Simulation summary

- orthorhombic Ga3Zr6Si (Amm2): DFT-r2SCAN bulk modulus 120 GPa
- tetragonal BeCs2O2 (I4/mmm): DFT-r2SCAN bulk modulus 28 GPa
- monoclinic VS (vanadium monosulfide) (C2/m): r²SCAN+rVV10 bulk modulus 100 GPa
- cubic AlGaCu (F-43m): DFT-r2SCAN bulk modulus 106 GPa
- monoclinic ordered Cs0.5Rb0.5Sc2Hf3N6 (P2/m): DFT-r2SCAN bulk modulus 173 GPa
- trigonal Sn6GaCa7KTe7O42 (P3): r²SCAN+rVV10 bulk modulus 108 GPa
- orthorhombic Al2Si34C35O (Amm2): DFT-r2SCAN bulk modulus 223 GPa
- monoclinic TaCoTe2 (P21/c): DFT-r2SCAN bulk modulus 29 GPa
- monoclinic CdNi3B2 (C2/m): DFT-r2SCAN bulk modulus 183 GPa
- tetragonal Gd2La2Si2O7S3 (I41/amd): DFT-r2SCAN bulk modulus 118 GPa
- triclinic Ga2Zn2S5 (P1): DFT-r2SCAN bulk modulus 50 GPa
- BaAg5Al7 (Imm2): DFT-r2SCAN bulk modulus 79 GPa
- Ti2TcFe (P4/mmm): DFT-r2SCAN bulk modulus 161 GPa
- triclinic MoSn30KSe32 (P1): r²SCAN+rVV10 bulk modulus 29 GPa
- rhombohedral TaTiN3 (R-3): DFT-r2SCAN bulk modulus 267 GPa
- Ni4IrN (Cmmm): DFT-r2SCAN bulk modulus 226 GPa